Computed values

Na2Si2O5 (amorphous), reaction Na-O + HF → Na-F + H-O of one molecule with one Na-O bond, one selected 2.2 Å bond with a low TS and a low product, the attacked Na bonded to 3 O, the leaving O bonded to 1 Si and 2 Na at 87° and 145° to the bond
functional: rev-vdW-DF2 on r2SCAN+rVV10 geometries
remark: the same calculation in r2SCAN+rVV10 missed its lab check on reaction energies; a learned potential made the glass; other bonds change too; the search is unsure in glasses with a metal; the molecule falls apart with no barrier
reaction energy relative to the gas-phase molecule and the pristine glass (negative = exothermic): -1.89 eV

β-gallia, complex formed by a Cl atom occupying an O lattice site and a Mg atom occupying a Ga lattice site, charge +1, spin 1/2, on the O site with 3 Ga at a mean 1.91 Å and the Ga site with 6 O at a mean 2.00 Å, about C1 symmetry, nucleus: Ga with 6 O at 1.93 to 2.09 Å, 2.09 Å from the atom with the most spin
functional: HSE06
remark: the isotropic part lacks core polarization
A_iso(⁶⁹Ga): -41.4 MHz
dipolar hyperfine coupling T(⁶⁹Ga) (A∥ = A_iso + 2T): -0.39 MHz

α-In2Se3-type Al2Te3 monolayer, in a form that is polar, but stacked as AbBaC, on the polar form's lattice
functional: PBEsol
remark: not checked against measurements; the gap closes away from the polar form, so it's sensitive to the k-mesh
energy relative to the polar phase: 6.95 meV per 5-atom cell

TiAlN2 (I4_1/amd), Br interstitial, metastable kick-out configuration, Br on an N site with that N pushed out, coordinated by 3 Al, 3 Ti and 11 N, N relaxed off-lattice, 0.10 Å from nearest ideal N site
functional: PBEsol on rescaled r2SCAN geometries
remark: not checked against measurements; the small cell strains the interstitial, raising its energy
relative site energy vs. the most stable r2SCAN site, Br next to 3 Al and 3 Ti and 8 N, with host N displaced off the lattice sites, ZPE not included: 0.03 eV

pristine RuO2(110) surface, reaction ZnEt2 → ZnEt* + Et* (dissociative adsorption), surface cell area 1.18 nm²
functional: RPBE//r2SCAN+rVV10
remark: r2SCAN+rVV10 missed its lab check on barriers; a lower path may exist; its electronic state is in doubt; r2SCAN+rVV10's magnetism here may be an artefact
ΔE‡ (from the adsorbed state): 0.37 eV
transition-state energy relative to the separated reactants: 0.65 eV
E_a,rev: 0.85 eV
max(E_j − E_i) over all states i and later states j of the reaction path: 0.65 eV

reaction CH* → C* + H* on Si-terminated tetragonal WSi2(112) precovered with 4.8 Cl per nm², 1.24 nm² surface supercell
functional: r2SCAN+rVV10//rev-vdW-DF2
remark: not checked against measurements
ΔE_rxn (species adsorbed separately): 1.26 eV

polar o-phase (Pca21) Hf0.5Zr0.5O2 (111) film with 6 layers of metal ions and vacuum on both sides, polar axis c, Hf and Zr in alternate planes, with 1 × (OH⁻ added on the positive face and H⁺ added on the negative face), doped with 2 N for O and 1 O vacancy per 45 Å² cell, dopants in the outermost cation layer at the polarization's positive face
functional: r2SCAN+rVV10
remark: not checked against measurements; includes a lasting rearrangement of the host
shortest N–V_O distance: 4.08 Å
shortest interatomic distance d(N–N): 2.80 Å
shortest distance from O vacancy to N: 3.19 Å
mean bond-vector change far from the dopant atoms: 0.00 Å

alpha-aluminium oxide, Pt atom occupying an Al lattice site, charge -1, spin 1, about C3 symmetry, nucleus: Al with 6 O at 1.84 to 2.01 Å, 2.81 Å from the atom with the most spin, mean of 3 alike
functional: HSE06
remark: the isotropic part lacks core polarization
principal ²⁷Al hyperfine coupling of smallest magnitude: -1.76 MHz
intermediate-magnitude principal component of A(²⁷Al): -3.61 MHz
largest-magnitude principal value of the ²⁷Al hyperfine tensor: -3.78 MHz

zinc-blende Si0.5Ge0.5, Cu atom occupying a Si lattice site, ordered-alloy cell, N↑ − N↓ equivalent to 1 μB with defect charge 0 and 0 μB with defect charge -1
functional: HSE06
remark: the spin is unsure; a lower electronic state was found; the carrier changes its orbital on the way; from an extrapolated curve; such barriers missed their lab check, and real ones can be far lower
classical hole trapping barrier from configuration-coordinate potential energy curves, defect charge -1 before capture: 0.18 eV

wurtzite ZnO (P63mc), Na on Zn's site next to S on O's site, charge +1, C1 symmetry, local vibrational mode: the 3rd highest of 3 found about its light atoms, an asymmetric Zn-S-Na stretch, in a phonon gap
functional: HSE06 at r2SCAN's lattice
remark: its lab check passed, but had no case like this
harm. freq.: 302 1/cm

interstitial H near the interface of amorphous La2O3 on amorphous SiO2, 5.3 Å into the amorphous La2O3 from interface 2, bonded to 1 O at charge +1, bonded to 3 La at charge -1
functional: HISS
remark: one site in one model; a metastable level in HSE06; the H stays a proton, with its electrons on the stack's own atoms; not converged with the cell's size; the same calculation in HSE06 missed its lab check
(+1/0) charge transition level above the VBM of amorphous La2O3: 4.72 eV
(0/-1) charge transition level above the VBM of amorphous La2O3: 2.84 eV

a-In-Ga-O (cation ratio In:Ga = 3:1), In atom (bonded to 6 O at 2.16 to 2.28 Å), defect-free quenched configuration #5
functional: r2SCAN
remark: such values missed their lab check, which had only other elements; a learned potential made the glass
nuclear quadrupole interaction constant C_Q(¹¹⁵In): 93 MHz
EFG asymmetry parameter η: 0.83